Relaxed structures from a DFT study of the reaction AsH2C(CH3)3(g) + Cl* → AsHC(CH3)3* + HCl(g) (exchange with a surface group; the molecule's H atom bonds to the surface group's Cl atom, and the rest of the molecule stays on the surface) at a surface Ga atom on otherwise clean GaSb(110)

They can include metastable forms and reference structures, such as a clean host or a free molecule. Learned potentials proposed many of the starting structures, and made any amorphous part.

A slab (ClGa30H13Sb30), relaxed in r2SCAN+rVV10 with the first 24 atoms held:
74
Lattice="12.9505 0 0 0 12.2098 0 0 0 30" pbc="T T F"
H 2.158 3.586 6
H 6.475 3.586 6
H 10.792 3.586 6
H 2.158 9.691 6
H 6.475 9.691 6
H 10.792 9.691 6
H 0 0.906 6.122
H 4.317 0.906 6.122
H 8.634 0.906 6.122
H 0 7.011 6.122
H 4.317 7.011 6.122
H 8.634 7.011 6.122
Ga 0 0 7.404
Ga 4.317 0 7.404
Ga 8.634 0 7.404
Sb 2.158 4.579 7.404
Sb 6.475 4.579 7.404
Sb 10.792 4.579 7.404
Ga 0 6.105 7.404
Ga 4.317 6.105 7.404
Ga 8.634 6.105 7.404
Sb 2.158 10.684 7.404
Sb 6.475 10.684 7.404
Sb 10.792 10.684 7.404
Ga 2.161 2.96 9.498
Ga 6.472 2.974 9.518
Ga 10.795 2.967 9.514
Ga 2.167 9.08 9.522
Ga 6.473 9.077 9.518
Ga 10.788 9.075 9.515
Sb 0.002 1.439 9.58
Sb 4.319 1.439 9.581
Sb 8.631 1.454 9.566
Sb 4.319 7.548 9.579
Sb 0.003 7.56 9.569
Sb 8.631 7.551 9.576
Sb 2.167 4.488 11.663
Sb 6.474 4.476 11.708
Sb 10.789 4.482 11.701
Ga 4.33 6.019 11.715
Ga 8.629 6.011 11.709
Ga 12.947 6.006 11.687
Sb 2.163 10.567 11.729
Sb 6.487 10.582 11.708
Sb 10.78 10.588 11.699
Ga 0.001 12.1 11.709
Ga 4.322 12.104 11.713
Ga 8.633 12.133 11.697
Sb 8.626 1.479 13.842
Ga 2.174 2.929 13.805
Sb 12.937 7.6 13.81
Sb 4.353 1.445 13.864
Sb 12.94 1.455 13.851
Ga 10.789 3.006 13.921
Sb 4.337 7.525 13.866
Sb 8.618 7.554 13.866
Ga 6.457 9.108 13.936
Ga 10.762 9.117 13.924
Ga 6.481 3.046 13.959
Ga 2.201 9.088 13.964
Ga 12.763 5.656 15.52
Ga 4.327 11.643 15.548
Ga 0.019 11.657 15.524
Ga 8.625 11.679 15.51
Ga 8.6 5.563 15.57
Sb 2.206 4.605 15.866
Ga 4.558 5.99 16.001
Sb 6.486 4.234 16.328
Sb 10.749 4.243 16.31
Sb 2.16 10.362 16.309
Sb 6.494 10.362 16.296
Sb 10.79 10.395 16.266
H 2.01 3.521 17.166
Cl 4.348 7.277 17.775

A slab (AsC4ClGa30H24Sb30), relaxed in r2SCAN+rVV10 with the first 24 atoms held:
90
Lattice="12.9505 0 0 0 12.2098 0 0 0 30" pbc="T T F"
H 2.158 3.586 6
H 6.475 3.586 6
H 10.792 3.586 6
H 2.158 9.691 6
H 6.475 9.691 6
H 10.792 9.691 6
H 0 0.906 6.122
H 4.317 0.906 6.122
H 8.634 0.906 6.122
H 0 7.011 6.122
H 4.317 7.011 6.122
H 8.634 7.011 6.122
Ga 0 0 7.404
Ga 4.317 0 7.404
Ga 8.634 0 7.404
Sb 2.158 4.579 7.404
Sb 6.475 4.579 7.404
Sb 10.792 4.579 7.404
Ga 0 6.105 7.404
Ga 4.317 6.105 7.404
Ga 8.634 6.105 7.404
Sb 2.158 10.684 7.404
Sb 6.475 10.684 7.404
Sb 10.792 10.684 7.404
Ga 2.163 2.958 9.497
Ga 6.469 2.972 9.519
Ga 10.793 2.965 9.515
Ga 2.166 9.082 9.525
Ga 6.475 9.079 9.518
Ga 10.788 9.078 9.518
Sb 0.001 1.44 9.581
Sb 4.318 1.434 9.583
Sb 8.63 1.452 9.571
Sb 4.319 7.549 9.581
Sb 8.632 7.55 9.577
Sb 0.002 7.56 9.568
Sb 2.169 4.485 11.663
Sb 6.472 4.472 11.712
Sb 10.787 4.476 11.702
Ga 4.331 6.019 11.72
Ga 8.627 6.006 11.706
Ga 12.945 5.997 11.679
Sb 2.164 10.571 11.728
Sb 6.485 10.584 11.705
Sb 10.78 10.597 11.698
Ga 0.004 12.106 11.714
Ga 4.323 12.108 11.719
Ga 8.628 12.137 11.707
Ga 2.191 2.92 13.801
Sb 8.617 7.562 13.849
Sb 12.938 7.602 13.789
Sb 4.35 1.412 13.876
Sb 8.62 1.478 13.859
Sb 12.947 1.451 13.868
Ga 10.792 2.998 13.921
Sb 4.336 7.54 13.867
Ga 6.46 9.121 13.931
Ga 10.764 9.116 13.908
Ga 6.459 3.029 13.956
Ga 2.192 9.095 13.961
Ga 12.752 5.673 15.505
Ga 0.022 11.64 15.535
Ga 8.627 11.67 15.522
Ga 8.628 5.584 15.558
Sb 2.198 4.627 15.849
Ga 4.313 11.813 15.802
Ga 4.556 6.003 16.001
Sb 10.758 4.245 16.314
Sb 6.509 4.265 16.311
Sb 2.156 10.337 16.296
Sb 6.49 10.361 16.272
Sb 10.79 10.376 16.262
H 1.983 3.572 17.174
Cl 4.351 7.25 17.815
As 4.091 1.076 17.907
H 4.522 2.523 17.876
H 2.644 1.284 18.28
H 6.782 0.026 18.752
H 4.839 10.595 19.071
H 6.659 1.682 19.375
C 6.366 0.645 19.551
C 4.851 0.492 19.652
H 3.368 11.12 19.904
C 4.453 11.244 19.86
H 6.821 0.319 20.491
H 4.538 2.433 20.595
H 3.205 1.291 20.834
C 4.289 1.382 20.754
H 4.867 10.893 20.81
H 4.722 1.077 21.712

A slab (AsC4ClGa30H24Sb30), relaxed in r2SCAN+rVV10 with the first 24 atoms held:
90
Lattice="12.9505 0 0 0 12.2098 0 0 0 30" pbc="T T F"
H 2.158 3.586 6
H 6.475 3.586 6
H 10.792 3.586 6
H 2.158 9.691 6
H 6.475 9.691 6
H 10.792 9.691 6
H 0 0.906 6.122
H 4.317 0.906 6.122
H 8.634 0.906 6.122
H 0 7.011 6.122
H 4.317 7.011 6.122
H 8.634 7.011 6.122
Ga 0 0 7.404
Ga 4.317 0 7.404
Ga 8.634 0 7.404
Sb 2.158 4.579 7.404
Sb 6.475 4.579 7.404
Sb 10.792 4.579 7.404
Ga 0 6.105 7.404
Ga 4.317 6.105 7.404
Ga 8.634 6.105 7.404
Sb 2.158 10.684 7.404
Sb 6.475 10.684 7.404
Sb 10.792 10.684 7.404
Ga 2.163 2.958 9.497
Ga 6.468 2.971 9.518
Ga 10.793 2.965 9.515
Ga 2.165 9.082 9.523
Ga 6.475 9.08 9.519
Ga 10.788 9.078 9.518
Sb 0.001 1.44 9.58
Sb 4.319 1.434 9.585
Sb 8.629 1.452 9.572
Sb 4.318 7.55 9.581
Sb 0.002 7.559 9.569
Sb 8.632 7.551 9.576
Sb 2.169 4.484 11.664
Sb 6.471 4.475 11.707
Sb 10.788 4.477 11.702
Ga 4.328 6.021 11.72
Ga 8.628 6.005 11.702
Ga 12.947 5.999 11.683
Sb 2.161 10.575 11.723
Sb 6.484 10.582 11.708
Sb 10.776 10.596 11.698
Ga -0.001 12.106 11.712
Ga 4.324 12.108 11.723
Ga 8.625 12.137 11.709
Ga 2.192 2.915 13.801
Sb 8.619 7.554 13.848
Sb 12.941 7.608 13.793
Sb 4.355 1.413 13.88
Sb 8.615 1.477 13.864
Sb 12.943 1.455 13.862
Ga 10.787 2.999 13.92
Sb 4.332 7.543 13.865
Ga 6.466 9.112 13.932
Ga 10.763 9.115 13.91
Ga 6.458 3.036 13.951
Ga 2.195 9.107 13.958
Ga 12.739 5.677 15.505
Ga 0.011 11.65 15.532
Ga 8.617 11.664 15.526
Ga 8.613 5.577 15.559
Sb 2.184 4.624 15.847
Ga 4.324 11.813 15.807
Ga 4.534 6.004 15.999
Sb 10.748 4.244 16.314
Sb 6.487 4.266 16.308
Sb 6.491 10.341 16.275
Sb 2.153 10.357 16.29
Sb 10.786 10.377 16.262
H 1.97 3.566 17.171
Cl 4.324 7.251 17.813
As 4.54 1.033 17.945
H 3.98 2.431 18.02
H 5.976 1.377 18.234
H 4.032 10.443 19.019
H 1.983 11.967 18.951
C 3.953 0.306 19.706
C 2.43 0.363 19.741
H 2.059 1.387 19.651
H 5.54 11.018 19.743
C 4.452 11.078 19.803
H 4.237 2.215 20.721
H 2.081 12.175 20.698
H 5.643 1.141 20.8
C 4.553 1.174 20.807
H 4.146 10.659 20.767
H 4.213 0.801 21.779

A slab (AsC4ClGa30H24Sb30), relaxed in r2SCAN+rVV10 with the first 24 atoms held:
90
Lattice="12.9505 0 0 0 12.2098 0 0 0 30" pbc="T T F"
H 2.158 3.586 6
H 6.475 3.586 6
H 10.792 3.586 6
H 2.158 9.691 6
H 6.475 9.691 6
H 10.792 9.691 6
H 0 0.906 6.122
H 4.317 0.906 6.122
H 8.634 0.906 6.122
H 0 7.011 6.122
H 4.317 7.011 6.122
H 8.634 7.011 6.122
Ga 0 0 7.404
Ga 4.317 0 7.404
Ga 8.634 0 7.404
Sb 2.158 4.579 7.404
Sb 6.475 4.579 7.404
Sb 10.792 4.579 7.404
Ga 0 6.105 7.404
Ga 4.317 6.105 7.404
Ga 8.634 6.105 7.404
Sb 2.158 10.684 7.404
Sb 6.475 10.684 7.404
Sb 10.792 10.684 7.404
Ga 2.164 2.955 9.491
Ga 6.465 2.972 9.518
Ga 10.795 2.965 9.515
Ga 2.167 9.084 9.528
Ga 6.473 9.079 9.516
Ga 10.787 9.077 9.516
Sb 0.001 1.437 9.581
Sb 4.318 1.431 9.591
Sb 8.628 1.455 9.569
Sb 4.318 7.548 9.583
Sb 0.003 7.561 9.567
Sb 8.631 7.55 9.576
Sb 2.171 4.483 11.651
Sb 6.473 4.475 11.707
Sb 10.794 4.476 11.702
Ga 0.001 6.003 11.681
Ga 4.328 6.02 11.723
Ga 8.633 6.002 11.701
Sb 2.164 10.573 11.734
Sb 6.481 10.586 11.7
Sb 10.771 10.598 11.693
Ga -0.001 12.101 11.714
Ga 4.321 12.113 11.74
Ga 8.624 12.139 11.703
Ga 2.185 2.918 13.785
Sb 8.619 7.544 13.85
Sb 12.937 7.629 13.781
Sb 4.355 1.423 13.903
Sb 12.946 1.449 13.863
Sb 8.62 1.472 13.86
Ga 6.466 3.033 13.948
Ga 10.79 2.996 13.92
Sb 4.331 7.537 13.874
Ga 6.466 9.102 13.906
Ga 10.754 9.122 13.905
Ga 2.2 9.114 13.98
Ga 12.718 5.696 15.479
Ga 0.032 11.65 15.543
Ga 8.638 11.658 15.518
Ga 8.597 5.565 15.564
Sb 2.157 4.644 15.805
Ga 4.347 11.805 15.808
Ga 4.531 5.981 16.002
Sb 6.481 4.237 16.314
Sb 10.748 4.248 16.309
Sb 6.517 10.32 16.253
Sb 2.17 10.363 16.32
Sb 10.803 10.375 16.262
H 1.894 3.585 17.112
Cl 4.314 7.192 17.836
As 4.677 0.594 18.205
H 1.871 1.676 18.193
H 3.809 3.464 18.321
H 6.072 1.081 18.512
H 4.77 11.502 18.96
C 2.132 1.377 19.21
H 1.886 0.318 19.326
C 3.954 3.122 19.346
C 3.599 1.652 19.524
H 4.992 3.321 19.62
H 1.499 1.946 19.898
H 3.312 3.732 19.99
C 3.953 1.179 20.928
H 3.693 0.13 21.082
H 5.016 1.308 21.144
H 3.392 1.775 21.655

A slab (AsC4Ga30H23Sb30), relaxed in r2SCAN+rVV10 with the first 24 atoms held:
88
Lattice="12.9505 0 0 0 12.2098 0 0 0 30" pbc="T T F"
H 2.158 3.586 6
H 6.475 3.586 6
H 10.792 3.586 6
H 2.158 9.691 6
H 6.475 9.691 6
H 10.792 9.691 6
H 0 0.906 6.122
H 4.317 0.906 6.122
H 8.634 0.906 6.122
H 0 7.011 6.122
H 4.317 7.011 6.122
H 8.634 7.011 6.122
Ga 0 0 7.404
Ga 4.317 0 7.404
Ga 8.634 0 7.404
Sb 2.158 4.579 7.404
Sb 6.475 4.579 7.404
Sb 10.792 4.579 7.404
Ga 0 6.105 7.404
Ga 4.317 6.105 7.404
Ga 8.634 6.105 7.404
Sb 2.158 10.684 7.404
Sb 6.475 10.684 7.404
Sb 10.792 10.684 7.404
Ga 2.165 2.954 9.492
Ga 6.468 2.969 9.517
Ga 10.792 2.965 9.515
Ga 2.158 9.082 9.522
Ga 6.482 9.084 9.522
Ga 10.785 9.082 9.522
Sb 0.001 1.44 9.583
Sb 4.32 1.433 9.586
Sb 8.63 1.451 9.576
Sb 8.632 7.547 9.576
Sb 4.319 7.559 9.571
Sb 12.948 7.556 9.57
Sb 2.163 4.474 11.664
Sb 6.474 4.461 11.718
Sb 10.784 4.464 11.71
Ga 4.328 6.002 11.688
Ga 8.628 6.002 11.705
Ga 12.942 5.991 11.681
Sb 2.168 10.584 11.71
Sb 6.483 10.592 11.705
Sb 10.776 10.607 11.699
Ga 0.002 12.113 11.721
Ga 4.327 12.123 11.735
Ga 8.622 12.147 11.723
Ga 2.214 2.867 13.776
Sb -0.001 7.625 13.773
Sb 4.342 7.616 13.799
Sb 8.625 7.579 13.828
Sb 4.335 1.326 13.946
Sb 12.943 1.431 13.895
Sb 8.61 1.452 13.907
Ga 6.413 2.963 13.933
Ga 10.787 2.979 13.93
Ga 10.771 9.133 13.913
Ga 2.176 9.161 13.97
Ga 6.496 9.174 13.962
Ga 8.624 5.594 15.514
Ga 4.556 5.702 15.537
Ga 12.711 5.717 15.496
Ga 0.012 11.616 15.58
Ga 8.576 11.628 15.588
Sb 2.149 4.608 15.832
Ga 4.299 12.001 16.147
Sb 6.528 4.235 16.329
Sb 10.748 4.256 16.314
Sb 2.181 10.359 16.305
Sb 6.417 10.361 16.311
Sb 10.772 10.354 16.28
H 2.12 3.573 17.179
As 4.365 1.521 17.903
H 5.836 1.274 18.204
H 1.781 0.064 18.673
H 3.851 10.753 18.912
H 1.784 1.66 19.441
C 2.164 0.639 19.52
C 3.688 0.612 19.579
C 4.201 11.396 19.722
H 5.292 11.362 19.734
H 1.748 0.196 20.432
C 4.179 1.463 20.748
H 3.842 2.498 20.663
H 3.84 10.963 20.664
H 5.269 1.462 20.811
H 3.788 1.057 21.688

A slab (ClGa30H13Sb30), relaxed in r2SCAN+rVV10 with the first 24 atoms held:
74
Lattice="12.9505 0 0 0 12.2098 0 0 0 27.5" pbc="T T F"
H 2.158 3.586 6
H 6.475 3.586 6
H 10.792 3.586 6
H 2.158 9.691 6
H 6.475 9.691 6
H 10.792 9.691 6
H 0 0.906 6.122
H 4.317 0.906 6.122
H 8.634 0.906 6.122
H 0 7.011 6.122
H 4.317 7.011 6.122
H 8.634 7.011 6.122
Ga 0 0 7.404
Ga 4.317 0 7.404
Ga 8.634 0 7.404
Sb 2.158 4.579 7.404
Sb 6.475 4.579 7.404
Sb 10.792 4.579 7.404
Ga 0 6.105 7.404
Ga 4.317 6.105 7.404
Ga 8.634 6.105 7.404
Sb 2.158 10.684 7.404
Sb 6.475 10.684 7.404
Sb 10.792 10.684 7.404
Ga 2.161 2.96 9.498
Ga 6.472 2.974 9.518
Ga 10.795 2.967 9.514
Ga 2.167 9.08 9.522
Ga 6.473 9.077 9.518
Ga 10.788 9.075 9.515
Sb 0.002 1.439 9.58
Sb 4.319 1.439 9.581
Sb 8.631 1.454 9.566
Sb 4.319 7.548 9.579
Sb 0.003 7.56 9.569
Sb 8.631 7.551 9.576
Sb 2.167 4.488 11.663
Sb 6.474 4.476 11.708
Sb 10.789 4.482 11.701
Ga 4.33 6.019 11.715
Ga 8.629 6.011 11.709
Ga 12.947 6.006 11.687
Sb 2.163 10.567 11.729
Sb 6.487 10.582 11.708
Sb 10.78 10.588 11.699
Ga 0.001 12.1 11.709
Ga 4.322 12.104 11.713
Ga 8.633 12.133 11.697
Sb 8.626 1.479 13.842
Ga 2.174 2.929 13.805
Sb 12.937 7.6 13.81
Sb 4.353 1.445 13.864
Sb 12.94 1.455 13.851
Ga 10.789 3.006 13.921
Sb 4.337 7.525 13.866
Sb 8.618 7.554 13.866
Ga 6.457 9.108 13.936
Ga 10.762 9.117 13.924
Ga 6.481 3.046 13.959
Ga 2.201 9.088 13.964
Ga 12.763 5.656 15.52
Ga 4.327 11.643 15.548
Ga 0.019 11.657 15.524
Ga 8.625 11.679 15.51
Ga 8.6 5.563 15.57
Sb 2.206 4.606 15.866
Ga 4.558 5.99 16.002
Sb 6.486 4.234 16.328
Sb 10.75 4.243 16.31
Sb 2.16 10.362 16.309
Sb 6.494 10.362 16.296
Sb 10.79 10.395 16.266
H 2.01 3.521 17.166
Cl 4.348 7.277 17.775

A slab (AsC4ClGa30H24Sb30), relaxed in r2SCAN+rVV10 with the first 24 atoms held:
90
Lattice="12.9505 0 0 0 12.2098 0 0 0 27.5" pbc="T T F"
H 2.158 3.586 6
H 6.475 3.586 6
H 10.792 3.586 6
H 2.158 9.691 6
H 6.475 9.691 6
H 10.792 9.691 6
H 0 0.906 6.122
H 4.317 0.906 6.122
H 8.634 0.906 6.122
H 0 7.011 6.122
H 4.317 7.011 6.122
H 8.634 7.011 6.122
Ga 0 0 7.404
Ga 4.317 0 7.404
Ga 8.634 0 7.404
Sb 2.158 4.579 7.404
Sb 6.475 4.579 7.404
Sb 10.792 4.579 7.404
Ga 0 6.105 7.404
Ga 4.317 6.105 7.404
Ga 8.634 6.105 7.404
Sb 2.158 10.684 7.404
Sb 6.475 10.684 7.404
Sb 10.792 10.684 7.404
Ga 2.159 2.96 9.495
Ga 6.475 2.975 9.523
Ga 10.792 2.975 9.523
Ga 2.159 9.078 9.521
Ga 6.474 9.072 9.513
Ga 10.791 9.074 9.514
Sb 4.32 1.44 9.578
Sb 8.634 1.449 9.572
Sb 12.948 1.441 9.577
Sb 0.001 7.552 9.579
Sb 4.315 7.55 9.58
Sb 8.633 7.552 9.575
Sb 2.164 4.498 11.649
Sb 6.476 4.495 11.704
Sb 10.788 4.495 11.706
Ga 4.326 6.03 11.726
Ga 8.632 6.028 11.717
Ga 12.947 6.02 11.714
Sb 2.158 10.565 11.727
Sb 6.486 10.567 11.707
Sb 10.78 10.571 11.707
Ga 4.327 12.091 11.699
Ga 8.63 12.116 11.696
Ga 12.943 12.094 11.698
Sb 4.358 1.464 13.823
Sb 8.618 1.487 13.82
Sb 12.918 1.471 13.82
Ga 2.165 2.915 13.761
Ga 10.769 3.026 13.924
Ga 6.482 3.059 13.943
Sb 0 7.549 13.869
Sb 4.329 7.534 13.89
Sb 8.63 7.55 13.892
Ga 6.463 9.099 13.938
Ga 10.795 9.095 13.934
Ga 2.177 9.086 13.963
Ga 0.004 11.697 15.504
Ga 4.351 11.692 15.516
Ga 8.605 11.708 15.499
Ga 8.614 5.548 15.595
Sb 2.194 4.547 15.822
Ga 12.79 5.801 15.836
Ga 4.503 5.938 15.991
Sb 6.48 4.232 16.325
Sb 10.759 4.215 16.303
Sb 2.173 10.448 16.272
Sb 6.486 10.385 16.291
Sb 10.777 10.438 16.25
H 2.14 3.447 17.126
Cl 4.236 7.178 17.829
H 1.508 7.971 17.81
As 0.21 7.216 17.89
H 12.203 8.372 18.04
H 0.742 4.446 19.064
H 11.354 5.338 19.438
H 2.16 5.471 19.366
C 1.15 5.23 19.706
C 0.25 6.46 19.729
C 11.771 6.092 20.109
H 11.112 6.962 20.106
H 1.835 7.804 20.376
H 0.201 8.438 20.643
H 1.224 4.826 20.721
C 0.814 7.535 20.652
H 11.768 5.674 21.121
H 0.83 7.151 21.677

A slab (AsC4ClGa30H24Sb30), relaxed in r2SCAN+rVV10 with the first 24 atoms held:
90
Lattice="12.9505 0 0 0 12.2098 0 0 0 27.5" pbc="T T F"
H 2.158 3.586 6
H 6.475 3.586 6
H 10.792 3.586 6
H 2.158 9.691 6
H 6.475 9.691 6
H 10.792 9.691 6
H 0 0.906 6.122
H 4.317 0.906 6.122
H 8.634 0.906 6.122
H 0 7.011 6.122
H 4.317 7.011 6.122
H 8.634 7.011 6.122
Ga 0 0 7.404
Ga 4.317 0 7.404
Ga 8.634 0 7.404
Sb 2.158 4.579 7.404
Sb 6.475 4.579 7.404
Sb 10.792 4.579 7.404
Ga 0 6.105 7.404
Ga 4.317 6.105 7.404
Ga 8.634 6.105 7.404
Sb 2.158 10.684 7.404
Sb 6.475 10.684 7.404
Sb 10.792 10.684 7.404
Ga 2.16 2.961 9.495
Ga 6.474 2.975 9.523
Ga 10.793 2.975 9.522
Ga 2.16 9.077 9.521
Ga 6.474 9.073 9.514
Ga 10.791 9.074 9.514
Sb 4.32 1.44 9.578
Sb 8.634 1.45 9.572
Sb 12.948 1.441 9.578
Sb 0.001 7.552 9.578
Sb 4.316 7.55 9.581
Sb 8.633 7.552 9.576
Sb 2.164 4.497 11.649
Sb 6.475 4.494 11.705
Sb 10.787 4.494 11.705
Ga 4.325 6.03 11.727
Ga 8.63 6.027 11.717
Ga 12.946 6.018 11.713
Sb 2.159 10.566 11.726
Sb 6.486 10.568 11.707
Sb 10.78 10.572 11.706
Ga 4.326 12.092 11.7
Ga 8.63 12.117 11.696
Ga 12.943 12.094 11.699
Sb 4.356 1.462 13.827
Sb 8.619 1.486 13.821
Sb 12.918 1.471 13.821
Ga 2.165 2.916 13.763
Ga 10.77 3.026 13.923
Ga 6.481 3.057 13.943
Sb 4.329 7.533 13.892
Sb 8.629 7.549 13.892
Sb 0 7.552 13.864
Ga 6.463 9.099 13.937
Ga 10.794 9.095 13.932
Ga 2.178 9.086 13.96
Ga 0.002 11.696 15.505
Ga 4.345 11.687 15.519
Ga 8.603 11.707 15.501
Ga 8.614 5.547 15.595
Sb 2.192 4.549 15.823
Ga 12.791 5.812 15.834
Ga 4.504 5.934 15.993
Sb 6.482 4.229 16.325
Sb 10.764 4.22 16.299
Sb 2.167 10.44 16.273
Sb 6.484 10.383 16.291
Sb 10.775 10.435 16.251
H 2.135 3.454 17.13
Cl 4.248 7.166 17.838
As 0.232 7.214 17.897
H 1.582 7.873 17.869
H 12.296 8.425 18.043
H 0.588 4.405 19.012
H 11.233 5.399 19.347
H 2.042 5.35 19.39
C 1.011 5.149 19.691
C 0.172 6.421 19.72
C 11.666 6.116 20.048
H 11.049 7.018 20.045
H 1.8 7.667 20.449
H 1.033 4.712 20.694
C 0.759 7.443 20.686
H 0.193 8.377 20.684
H 11.61 5.677 21.049
H 0.724 7.034 21.701

A slab (AsC4ClGa30H24Sb30), relaxed in r2SCAN+rVV10 with the first 24 atoms held:
90
Lattice="12.9505 0 0 0 12.2098 0 0 0 27.5" pbc="T T F"
H 2.158 3.586 6
H 6.475 3.586 6
H 10.792 3.586 6
H 2.158 9.691 6
H 6.475 9.691 6
H 10.792 9.691 6
H 0 0.906 6.122
H 4.317 0.906 6.122
H 8.634 0.906 6.122
H 0 7.011 6.122
H 4.317 7.011 6.122
H 8.634 7.011 6.122
Ga 0 0 7.404
Ga 4.317 0 7.404
Ga 8.634 0 7.404
Sb 2.158 4.579 7.404
Sb 6.475 4.579 7.404
Sb 10.792 4.579 7.404
Ga 0 6.105 7.404
Ga 4.317 6.105 7.404
Ga 8.634 6.105 7.404
Sb 2.158 10.684 7.404
Sb 6.475 10.684 7.404
Sb 10.792 10.684 7.404
Ga 2.159 2.959 9.5
Ga 6.473 2.975 9.52
Ga 10.793 2.972 9.52
Ga 2.164 9.076 9.518
Ga 6.481 9.078 9.518
Ga 10.783 9.076 9.516
Sb 4.319 1.437 9.581
Sb 12.949 1.437 9.581
Sb 8.632 1.451 9.57
Sb 8.633 7.544 9.586
Sb -0.001 7.562 9.569
Sb 4.321 7.554 9.576
Sb 2.166 4.503 11.655
Sb 6.475 4.485 11.703
Sb 10.787 4.495 11.7
Ga 4.332 6.027 11.712
Ga 8.626 6.025 11.736
Ga 12.944 6.018 11.692
Sb 2.159 10.556 11.726
Sb 6.49 10.574 11.714
Sb 10.776 10.578 11.707
Ga 0 12.091 11.705
Ga 4.319 12.089 11.703
Ga 8.633 12.129 11.701
Sb 4.348 1.453 13.833
Sb 8.629 1.504 13.826
Sb 12.941 1.471 13.829
Ga 2.177 2.941 13.787
Sb 12.929 7.594 13.834
Ga 6.47 3.049 13.94
Ga 10.798 3.027 13.916
Sb 4.345 7.525 13.874
Sb 8.618 7.503 13.922
Ga 6.485 9.091 13.938
Ga 10.738 9.099 13.929
Ga 2.198 9.077 13.964
Ga 12.75 5.644 15.547
Ga 0.031 11.684 15.502
Ga 4.295 11.673 15.522
Ga 8.631 11.715 15.493
Sb 2.205 4.609 15.866
Ga 8.595 5.701 15.88
Ga 4.574 5.959 15.993
Sb 10.797 10.437 16.246
Sb 6.477 4.185 16.303
Sb 10.753 4.203 16.309
Sb 2.153 10.375 16.304
Sb 6.48 10.431 16.261
H 2.039 3.511 17.161
Cl 4.443 7.291 17.766
As 8.608 7.162 17.969
H 7.587 8.272 17.987
H 9.855 8.006 18.058
H 9.285 4.49 19.288
H 6.824 5.122 19.355
H 10.53 5.661 19.747
C 8.492 6.445 19.828
H 6.329 6.713 19.936
C 9.513 5.321 19.958
C 7.076 5.927 20.049
H 9.821 7.971 20.641
H 8.106 8.417 20.67
C 8.808 7.59 20.784
H 9.494 4.94 20.984
H 7.004 5.528 21.066
H 8.729 7.223 21.813

A slab (AsC4ClGa30H24Sb30), relaxed in r2SCAN+rVV10 with the first 24 atoms held:
90
Lattice="12.9505 0 0 0 12.2098 0 0 0 27.5" pbc="T T F"
H 2.158 3.586 6
H 6.475 3.586 6
H 10.792 3.586 6
H 2.158 9.691 6
H 6.475 9.691 6
H 10.792 9.691 6
H 0 0.906 6.122
H 4.317 0.906 6.122
H 8.634 0.906 6.122
H 0 7.011 6.122
H 4.317 7.011 6.122
H 8.634 7.011 6.122
Ga 0 0 7.404
Ga 4.317 0 7.404
Ga 8.634 0 7.404
Sb 2.158 4.579 7.404
Sb 6.475 4.579 7.404
Sb 10.792 4.579 7.404
Ga 0 6.105 7.404
Ga 4.317 6.105 7.404
Ga 8.634 6.105 7.404
Sb 2.158 10.684 7.404
Sb 6.475 10.684 7.404
Sb 10.792 10.684 7.404
Ga 2.162 2.958 9.497
Ga 6.468 2.972 9.519
Ga 10.792 2.966 9.515
Ga 2.165 9.083 9.525
Ga 6.475 9.079 9.519
Ga 10.787 9.079 9.518
Sb 0 1.44 9.581
Sb 4.318 1.435 9.583
Sb 8.629 1.452 9.57
Sb 4.318 7.55 9.58
Sb 8.631 7.55 9.577
Sb 0.002 7.56 9.568
Sb 2.167 4.485 11.663
Sb 6.47 4.471 11.712
Sb 10.785 4.477 11.702
Ga 4.329 6.018 11.716
Ga 8.625 6.007 11.707
Ga 12.944 5.998 11.679
Sb 2.162 10.573 11.727
Sb 6.484 10.585 11.706
Sb 10.778 10.598 11.698
Ga 0.003 12.108 11.715
Ga 4.322 12.109 11.718
Ga 8.627 12.138 11.707
Ga 2.191 2.923 13.804
Sb 12.935 7.603 13.789
Sb 4.348 1.413 13.876
Sb 8.618 1.48 13.86
Sb 12.946 1.454 13.869
Ga 10.791 3 13.921
Sb 4.334 7.542 13.86
Sb 8.614 7.562 13.851
Ga 6.458 9.123 13.933
Ga 10.762 9.117 13.908
Ga 6.456 3.031 13.958
Ga 2.189 9.094 13.958
Ga 12.752 5.676 15.507
Ga 0.017 11.641 15.534
Ga 8.624 11.673 15.524
Ga 8.628 5.583 15.559
Ga 4.304 11.812 15.799
Sb 2.2 4.633 15.851
Ga 4.556 6.01 15.996
Sb 10.759 4.245 16.315
Sb 6.506 4.269 16.313
Sb 2.149 10.335 16.293
Sb 6.486 10.367 16.273
Sb 10.786 10.377 16.262
H 1.99 3.579 17.178
Cl 4.361 7.282 17.794
As 4.082 1.069 17.906
H 4.525 2.513 17.883
H 2.638 1.287 18.283
H 6.774 0.011 18.749
H 4.834 10.576 19.045
H 6.646 1.663 19.382
C 6.354 0.624 19.549
C 4.84 0.468 19.646
C 4.441 11.217 19.837
H 3.357 11.092 19.87
H 6.807 0.292 20.489
H 4.526 2.396 20.61
H 3.19 1.254 20.833
C 4.275 1.344 20.756
H 4.848 10.857 20.786
H 4.705 1.028 21.712
